r2SCAN ΔSCF gives the Cl(O) defect in MgO (charge +1, atom: O with 6 Mg at 1.94 to 2.13 Å, 4.3 Å from the defect) (remark: such values missed their lab check) a core-level O 1s binding-energy shift (relative to the perfect crystal) of 0.53 eV, an initial-state part of the O 1s shift (relative to the perfect crystal) of 0.48 eV and a final-state (screening) part of the O 1s shift (relative to the perfect crystal) of 0.05 eV.
PBEsol ΔSCF on HSE06 geometries gives an O atom (bonded to 2 Si at 1.61 to 1.63 Å with an angle of 166°; 1.6 Å from the defect's centre; 0.4 Å into the amorphous SiO2 from the interface) at a Si dangling bond (backed by two Si and one O) (charge 0; spin moment 1 μB; 0.8 Å into the Si from the interface) in a stack of SiO2-covered Si(001) strained by 1.5% in biaxial compression (remark: atoms' shifts narrowly missed their lab check; one small model of the interface; the mean of any spin-split line) a core-level O 1s binding-energy shift (relative to the mean line inside the amorphous SiO2 without the defect) of -1.02 eV.
LAK ΔSCF on r2SCAN geometries predicts that an O atom (neighbours Ga at 1.84 Å (which has 4 O), Ga at 1.88 Å (3 O), In at 2.07 Å (5 O); 2.97 Å from the defect) at an O vacancy (charge 0; the missing O was bonded to 1 In, 1 Ga and 1 Zn; nearest metals Ga at 1.5 Å, Zn at 1.7 Å, In at 2.3 Å, Zn at 3.0 Å and Zn at 3.2 Å) in a-InGaZnO4 (low density, 5.24 g/cc) (remark: not checked against measurements; a learned potential made the glass; the structure isn't a minimum in HSE06) has a core-level O 1s binding-energy shift (relative to its element's mean in the defect-free film) of 0.46 eV.
LAK ΔSCF on r2SCAN geometries predicts that an O atom (neighbours Ga at 1.84 Å (which has 4 O), Ga at 1.89 Å (4 O), In at 2.17 Å (5 O); 2.66 Å from the defect) at an O vacancy (charge 0; the missing O was bonded to 3 Ga; nearest metals Ga at 1.6 Å, Ga at 1.6 Å, Ga at 2.4 Å, Ga at 3.2 Å and Zn at 3.4 Å) in amorphous indium gallium zinc oxide with an atomic ratio of In:Ga:Zn = 1:2:1 (remark: not checked against measurements; a learned potential made the glass) has a core-level O 1s binding-energy shift (relative to its element's mean in the defect-free film) of 0.66 eV.
r2SCAN ΔSCF predicts that an O atom (of a hydroxyl; neighbours In at 2.21 Å (which has 6 O), In at 2.28 Å (6 O); H at 0.967 Å; 0.97 Å from the defect) at an O vacancy holding two H (charge +2; as one H on metal and a hydroxyl; the missing O was bonded to 2 In and 2 Zn; nearest metals In at 2.0 Å, Zn at 2.1 Å, In at 2.7 Å, Zn at 3.3 Å and Zn at 3.4 Å) in non-crystalline In-Zn oxide of metal composition In:Zn = 2:1 (remark: a learned potential made the glass; without the cell's charged background, about 0.2 eV higher per unit of positive charge) has a core-level O 1s binding-energy shift (relative to its element's mean in the defect-free film) of 1.43 eV.
PBEsol ΔSCF on HSE06 geometries gives an O atom (bonded to 1 Si at 1.65 Å and 2 Al at 1.89 to 1.93 Å; 0.8 Å into the amorphous SiO2 from the interface) in a stack of all-amorphous Al2O3-on-SiO2 stack (remark: atoms' shifts narrowly missed their lab check; one small model of the interface; includes this model's interface dipole) a core-level O 1s binding-energy shift (relative to the mean line inside the amorphous Al2O3) of 0.40 eV, an initial-state part of the O 1s shift (relative to the mean line inside the amorphous Al2O3) of 0.22 eV and a final-state (screening) part of the O 1s shift (relative to the mean line inside the amorphous Al2O3) of 0.18 eV.
PBEsol ΔSCF on r2SCAN+rVV10 geometries gives an O atom (bonded to Mo, and to Si of the surface) of intact adsorbed MoO2Cl2 on Si(100)-(2×1), with one F on each dimer atom (coverage 0.85 per nm²) (remark: not checked against measurements; a bond of the surface opens; less sure, as electrons probably drifted into a level that the hole pulls down) a core-level O 1s binding-energy shift (relative to O bonded to Mo in gaseous MoO2Cl2) of -1.54 eV.
LAK ΔSCF on r2SCAN geometries gives an O atom (neighbours Zn at 2.02 Å (which has 4 O), Zn at 2.04 Å (5 O), In at 2.09 Å (5 O), In at 2.25 Å (6 O); 3.93 Å from the defect) at interstitial H (charge -1; as H on metal; nearest metals In at 1.8 Å, Ga at 2.3 Å, Ga at 2.7 Å, Zn at 2.8 Å and Zn at 3.0 Å) in amorphous indium gallium zinc oxide with an atomic ratio of In:Ga:Zn = 4:2:3 (remark: not checked against measurements; a learned potential made the glass; usually not the lowest form at this charge; without the cell's charged background, about 0.2 eV higher per unit of positive charge) a core-level O 1s binding-energy shift (relative to its element's mean in the defect-free film) of -0.37 eV.
HSE06 ΔSCF on r2SCAN geometries predicts that the F(O) defect in rutile GeO2 (charge +1, atom: O with 3 Ge at 1.86 to 1.95 Å and 1 F at 2.40 Å, 2.4 Å from the defect) (remark: such values missed their lab check) has a core-level O 1s binding-energy shift (relative to the perfect crystal) of 0.72 eV.
HSE06 ΔSCF on r2SCAN geometries predicts that an O atom (neighbours Zn at 1.97 Å (which has 4 O), Zn at 2.03 Å (4 O), In at 2.14 Å (5 O), In at 2.19 Å (5 O)) in amorphous indium gallium zinc oxide with an atomic ratio of In:Ga:Zn = 5:1:3 (quenched, defect-free, sample ID 3) (remark: not checked against measurements; a learned potential made the glass) has a core-level O 1s binding-energy shift (relative to its element's mean in the defect-free film) of 0.09 eV.
r2SCAN ΔSCF gives an O atom (neighbours Zn at 1.98 Å (which has 4 O), In at 2.10 Å (5 O), Zn at 2.12 Å (5 O), In at 2.26 Å (6 O); 3.82 Å from the defect) at interstitial H (charge -1; as H on metal; nearest metals In at 1.8 Å, In at 2.0 Å, In at 2.4 Å, In at 3.2 Å and In at 3.6 Å) in amorphous indium gallium zinc oxide with an atomic ratio of In:Ga:Zn = 4:1:1 (remark: not checked against measurements; a learned potential made the glass; the structure isn't a minimum in HSE06; usually not the lowest form at this charge; includes a lasting rearrangement of the glass; without the cell's charged background, about 0.2 eV higher per unit of positive charge) a core-level O 1s binding-energy shift (relative to its element's mean in the defect-free film) of -0.27 eV.
LAK ΔSCF on r2SCAN geometries gives an O atom (of a hydroxyl; neighbours Zn at 2.01 Å (which has 4 O), Ga at 2.19 Å (5 O), In at 2.21 Å (6 O); H at 0.980 Å; 0.98 Å from the defect) at interstitial H (charge +1; as a hydroxyl; nearest metals Zn at 2.3 Å, In at 2.3 Å, Zn at 2.4 Å, Ga at 2.7 Å and Zn at 3.0 Å) in amorphous indium gallium zinc oxide with an atomic ratio of In:Ga:Zn = 2:1:3 (remark: a learned potential made the glass; without the cell's charged background, about 0.2 eV higher per unit of positive charge) a core-level O 1s binding-energy shift (relative to its element's mean in the defect-free film) of 1.80 eV.
r2SCAN ΔSCF on r2SCAN+rVV10 geometries predicts that an O atom (bonded to 2 H, and to Al of the surface) of intact adsorbed H2O on bare NiAl(110) surface (adsorption density 1.08 nm⁻²) (remark: not checked against measurements) has a core-level O 1s binding-energy shift (relative to O bonded to 2 H in gaseous H2O, after adding the adsorbate-free surface's work function) of -0.85 eV, an initial-state part of the O 1s shift (relative to O bonded to 2 H in gaseous H2O, after adding the adsorbate-free surface's work function) of 2.90 eV and a final-state (screening) part of the O 1s shift (relative to O bonded to 2 H in gaseous H2O, after adding the adsorbate-free surface's work function) of -3.75 eV.
PBEsol ΔSCF on r2SCAN+rVV10 geometries predicts that an O atom (bonded to C, and to 2 W of the surface) of intact adsorbed MeCHO on bare (110)-oriented tungsten surface (adsorption density 0.88 nm⁻²) (remark: not checked against measurements) has a core-level O 1s binding-energy shift (relative to O bonded to C in gaseous MeCHO, after adding the adsorbate-free surface's work function) of -1.96 eV.
HSE06 ΔSCF predicts that an O atom (bonded to 2 Si at 1.59 to 1.61 Å with an angle of 156°; 1.6 Å into the amorphous SiO2 from the interface) in a stack of non-crystalline SiO2 on the (010) plane of beta-phase Ga2O3 (remark: atoms' shifts narrowly missed their lab check; one small model of the interface; includes this model's interface dipole) has a core-level O 1s binding-energy shift (relative to the mean line inside the β-Ga2O3) of 1.25 eV.
PBEsol ΔSCF on r2SCAN geometries gives the N(Ge)–O(i) pair in Ge (at the measured lattice, charge +1, atom: O with 2 Ge at 1.76 to 1.82 Å, part of the defect) (remark: such values missed their lab check; one k-point can split like atoms by about 0.3 eV; less sure, as charge may have moved towards the hole) a core-level O 1s binding-energy shift (relative to interstitial O at charge 0) of 0.42 eV.